DFT results

HSE12s run on Ge4NiPd2(11-20) surface [R-3m, no. 166], t_film = 7.7 Å (remark: doubtful: it includes the strain energy of another functional's geometry) finished: surface energy = 0.97 J/m2
vdW-DF-C09 run on LiC2HO2(010) surface [P-1, no. 2], t_film = 4.7 Å (remark: doubtful: it includes the strain energy of another functional's geometry) finished: surface energy = 0.46 J/m2
DFT-PBEsol run on VW2 [I4/mmm], (001) surface, 18.5 Å film finished: surface energy = 4.53 J/m2
hybrid DFT (HSE06) run on InPtSr(10-10) surface [P-62m, no. 189], t_film = 19.7 Å (remark: doubtful: it includes the strain energy of another functional's geometry) finished: surface energy = 0.77 J/m2
DFT (r2SCAN) run on Al3Ni2Ru3Ti2(110) surface [P4mm, no. 99], t_film = 6.4 Å finished: surface energy = 2.26 J/m2
DFT-PBEsol run on Cr3Ge2V3(10-10) surface [R32, no. 155], t_film = 9.4 Å finished: surface energy = 2.94 J/m2
DFT (r2SCAN) run on Co3Fe2Ni2(11-20) surface [R3m, no. 160], t_film = 6.2 Å finished: surface energy = 2.43 J/m2
DFT (LDA) run on Ag3Cu4(100) surface [I4/mmm, no. 139], t_film = 7.1 Å (remark: doubtful: it includes the strain energy of another functional's geometry) finished: surface energy = 1.88 J/m2
HISS run on AlSnS2 [R-3m], (11-20) surface, 5.2 Å film (remark: doubtful: it includes the strain energy of another functional's geometry) finished: surface energy = 0.66 J/m2
DFT (r2SCAN) run on MgZrZn2 [Fm-3m], (110) surface, 16.1 Å film finished: surface energy = 1.28 J/m2
HISS+SOC run on AlAs3Ga2(010) surface [Cc, no. 9], t_film = 3.5 Å (remark: doubtful: it includes the strain energy of another functional's geometry) finished: surface energy = 0.55 J/m2
HISS run on CaScNi2Al4 [Amm2], (010) surface, 8.0 Å film (remark: doubtful: it includes the strain energy of another functional's geometry) finished: surface energy = 1.63 J/m2